Simulation summary

[transition-state theory on optB88-vdW//r2SCAN+rVV10] clean tungsten (110) surface, reaction HfCp(NMe2)3 → Hf(C5H5)(NMe2)2* + NMe2* (HfCp(NMe2)3 = (cyclopentadienyl)tris(dimethylamido)hafnium) at a full inhibitor layer of isopropanol (bound by iPrOH → C3H7O* + ½ H2; 4.0 per nm²), 1.48 nm² cell, gas at 10 Pa (remark: not checked against measurements; a product has no bond to the surface, and might desorb; the product can fall back, so it assumes a further step that takes 1 s; with estimated vibrations): base-10 logarithm of the per-site net rate in s⁻¹ at 150 °C, assuming no competing reactions = -34.5, base-10 logarithm of the per-site net rate in s⁻¹ at 250 °C, assuming no competing reactions = -29.5, base-10 logarithm of the per-site net rate in s⁻¹ at 350 °C, assuming no competing reactions = -27.6
[transition-state theory on rev-vdW-DF2//r2SCAN+rVV10] amorphous SiO2 with 4.1 OH/nm², reaction O-[C5H15N2Si]* + MoO2Cl2 → O-MoOCl2(O[C5H15N2Si])* at a full inhibitor layer of tris(dimethylamino)(methyl)silane (bound by SiMe(NMe2)3 + H* → SiC5H15N2* + C2H7N; 1.4 per nm²), 1.45 nm² cell, gas at 10 Pa (remark: not checked against measurements; a higher saddle may lie on the way; an unconfirmed saddle; one patch of a glass that a learned potential made; other bonds change too; the product can fall back, so it assumes a further step that takes 1 s; the slab has a lower form; with estimated vibrations): base-10 logarithm of the per-site net rate in s⁻¹ at 250 °C, assuming no competing reactions = -7.3, base-10 logarithm of the per-site net rate in s⁻¹ at 400 °C, assuming no competing reactions = -8.9, base-10 logarithm of the per-site net rate in s⁻¹ at 550 °C, assuming no competing reactions = -9.9
[transition-state theory on ωB97M-V//r2SCAN+rVV10] amorphous HfO2 with 6.7 OH/nm², reaction O-H* + HfCp2Cl2 → O-Hf(C5H5)Cl2* + CpH (HfCp2Cl2 = dichlorobis(cyclopentadienyl)hafnium) at a full inhibitor layer of bis(dimethylamino)dimethylsilane (bound by SiMe2(NMe2)2 + H* → SiC4H12N* + C2H7N; 1.7 per nm²), less one molecule per cell,, 1.19 nm² cell, gas at 10 Pa (remark: not checked against measurements; from a constrained structure, not a true saddle; one patch of a glass that a learned potential made; with estimated vibrations): base-10 logarithm of the per-site net rate in s⁻¹ at 150 °C, assuming no competing reactions = -16.5, base-10 logarithm of the per-site net rate in s⁻¹ at 250 °C, assuming no competing reactions = -11.8, base-10 logarithm of the per-site net rate in s⁻¹ at 350 °C, assuming no competing reactions = -10.1
[transition-state theory on r2SCAN+rVV10] clean platinum (111) surface, reaction MoCl5 → MoCl4* + Cl* at a full inhibitor layer of ethanol (bound by EtOH → C2H5O* + ½ H2; 4.2 per nm²), less one molecule per cell,, 1.67 nm² cell, gas at 10 Pa (remark: not checked against measurements; from a constrained structure, not a true saddle; the inhibitors move aside, over an unknown barrier; the product can fall back, so it assumes a further step that takes 1 s; with estimated vibrations): base-10 logarithm of the per-site net rate in s⁻¹ at 250 °C, assuming no competing reactions = -0.7, base-10 logarithm of the per-site net rate in s⁻¹ at 400 °C, assuming no competing reactions = -1.2, base-10 logarithm of the per-site net rate in s⁻¹ at 550 °C, assuming no competing reactions = -3.4
[transition-state theory on rev-vdW-DF2//r2SCAN+rVV10] clean ruthenium (0001) surface, reaction [C6H15O3Si]* + Hf(NEtMe)4 → NEtMe* + [C6H15O3Si]Hf(NEtMe)3* (Hf(NEtMe)4 = tetrakis(ethylmethylamido)hafnium) at a full inhibitor layer of trimethoxy(propyl)silane (bound by Si(nPr)(OMe)3 → SiC6H15O3* + ½ H2; 1.9 per nm²), 1.57 nm² cell, gas at 10 Pa (remark: not checked against measurements; with estimated vibrations): base-10 logarithm of the per-site net rate in s⁻¹ at 150 °C, assuming no competing reactions = -31.7, base-10 logarithm of the per-site net rate in s⁻¹ at 250 °C, assuming no competing reactions = -27.0, base-10 logarithm of the per-site net rate in s⁻¹ at 350 °C, assuming no competing reactions = -23.8
[transition-state theory on r2SCAN+rVV10] bare Cu(111), reaction [C4H9S]* + Hf(OiPr)4 → OiPr* + [C4H9S]Hf(OiPr)3 (Hf(OiPr)4 = tetraisopropoxohafnium) at a full inhibitor layer of butanethiol (bound by BuSH → C4H9S* + ½ H2; 6.1 per nm²), less one molecule per cell,, 1.48 nm² cell, gas at 10 Pa (remark: not checked against measurements; a higher saddle may lie on the way; a surface atom is drawn up, over an unknown barrier; an inhibitor lifts off the surface, over an unknown barrier; from a constrained structure, not a true saddle; the separated products may be too high; the true top may be higher; with estimated vibrations): base-10 logarithm of the per-site net rate in s⁻¹ at 150 °C, assuming no competing reactions = -31.6, base-10 logarithm of the per-site net rate in s⁻¹ at 250 °C, assuming no competing reactions = -26.4, base-10 logarithm of the per-site net rate in s⁻¹ at 350 °C, assuming no competing reactions = -22.8
[transition-state theory on optB88-vdW//r2SCAN+rVV10] amorphous TiO2 with 4.1 OH/nm², reaction MoO2(acac)2 → MoO2(acac)* + acac* (MoO2(acac)2 = bis(acetylacetonato)dioxomolybdenum), 1.46 nm² cell, gas at 10 Pa (remark: r2SCAN+rVV10 missed its lab check on sticking probabilities; a higher saddle may lie on the way; a lower, reacted state exists; an unconfirmed saddle; an upper limit; crowded by its periodic images; one patch of a glass that a learned potential made; the product can fall back, so it assumes a further step that takes 1 s): base-10 logarithm of the per-site net rate in s⁻¹ at 150 °C, assuming no competing reactions = 2.2, base-10 logarithm of the per-site net rate in s⁻¹ at 250 °C, assuming no competing reactions = 1.5, base-10 logarithm of the per-site net rate in s⁻¹ at 350 °C, assuming no competing reactions = -1.0, base-10 logarithm of the per-site net rate in s⁻¹ at 450 °C, assuming no competing reactions = -3.3
[transition-state theory on rev-vdW-DF2//r2SCAN+rVV10] bare (100) face of TiN, reaction benzaldehyde → C7H6O* (in which its C bonds to the surface's N), 1.16 nm² cell, gas at 10 Pa (remark: this method missed its lab check on sticking probabilities; the product can fall back, so it assumes a further step that takes 1 s): base-10 logarithm of the per-site net rate in s⁻¹ at 150 °C, assuming no competing reactions = -9.4, base-10 logarithm of the per-site net rate in s⁻¹ at 250 °C, assuming no competing reactions = -7.6, base-10 logarithm of the per-site net rate in s⁻¹ at 350 °C, assuming no competing reactions = -6.7, base-10 logarithm of the per-site net rate in s⁻¹ at 450 °C, assuming no competing reactions = -7.5
[transition-state theory on r2SCAN+rVV10] clean molybdenum (110) surface, reaction MoCl5 → MoCl4* + Cl* at a full inhibitor layer of p-toluidine (bound by toluidine → C7H8N* + ½ H2; 2.0 per nm²), less one molecule per cell,, 1.54 nm² cell, gas at 10 Pa (remark: not checked against measurements; an upper limit; other bonds change too; with estimated vibrations): base-10 logarithm of the per-site net rate in s⁻¹ at 250 °C, assuming no competing reactions = 4.1, base-10 logarithm of the per-site net rate in s⁻¹ at 400 °C, assuming no competing reactions = 4.1, base-10 logarithm of the per-site net rate in s⁻¹ at 550 °C, assuming no competing reactions = 4.0
[transition-state theory on optB88-vdW//r2SCAN+rVV10] non-crystalline Si3N4 with 4.3 surface NH2 and 4.3 surface NH per square nanometer, reaction N-H* + HfCp2Cl2 → N-Hf(C5H5)2Cl* + HCl (HfCp2Cl2 = dichlorobis(cyclopentadienyl)hafnium), 1.16 nm² cell, gas at 10 Pa (remark: r2SCAN+rVV10 missed its lab check on sticking probabilities; its edge-sharing tetrahedra may be unusually reactive; one patch of a glass that a learned potential made; the adsorbed and transition states count from slightly different forms of the surface; the adsorbed by-product has given its proton to another atom; the slab has a lower form): base-10 logarithm of the per-site net rate in s⁻¹ at 150 °C, assuming no competing reactions = -1.9, base-10 logarithm of the per-site net rate in s⁻¹ at 250 °C, assuming no competing reactions = -1.6, base-10 logarithm of the per-site net rate in s⁻¹ at 350 °C, assuming no competing reactions = -1.5, base-10 logarithm of the per-site net rate in s⁻¹ at 450 °C, assuming no competing reactions = -1.6
[transition-state theory on rev-vdW-DF2//r2SCAN+rVV10] amorphous Al2O3 with 7.2 OH/nm², reaction O-H* + MoCl5 → O-MoCl4* + HCl at a full inhibitor layer of butyltrihydroxysilane (bound by Si(nBu)(OH)3 + OH* → SiC4H11O3* + H2O; 3.6 per nm²), less one molecule per cell,, 1.11 nm² cell, gas at 10 Pa (remark: not checked against measurements; a product has no bond to the surface, and might desorb; an unconfirmed saddle; one patch of a glass that a learned potential made; the reference layer relaxed to a lower form; the separated products may be too high; the slab has a lower form; with estimated vibrations): base-10 logarithm of the per-site net rate in s⁻¹ at 250 °C, assuming no competing reactions = 4.1, base-10 logarithm of the per-site net rate in s⁻¹ at 400 °C, assuming no competing reactions = 4.1, base-10 logarithm of the per-site net rate in s⁻¹ at 550 °C, assuming no competing reactions = 4.0
[transition-state theory on HSE06-D3(BJ)//r2SCAN+rVV10] amorphous WO3 slab with a surface OH density of 4.1 per nm², modeling the native oxide on tungsten, reaction O-H* + MoO2(acac)2 → O-MoO(OH)(acac)2* (MoO2(acac)2 = bis(acetylacetonato)dioxomolybdenum), 1.46 nm² cell, gas at 10 Pa (remark: r2SCAN+rVV10 missed its lab check on sticking probabilities; a lower path may exist; one patch of a glass that a learned potential made; the product can fall back, so it assumes a further step that takes 1 s; with estimated vibrations): base-10 logarithm of the per-site net rate in s⁻¹ at 150 °C, assuming no competing reactions = -10.8, base-10 logarithm of the per-site net rate in s⁻¹ at 250 °C, assuming no competing reactions = -11.1, base-10 logarithm of the per-site net rate in s⁻¹ at 350 °C, assuming no competing reactions = -12.1, base-10 logarithm of the per-site net rate in s⁻¹ at 450 °C, assuming no competing reactions = -12.9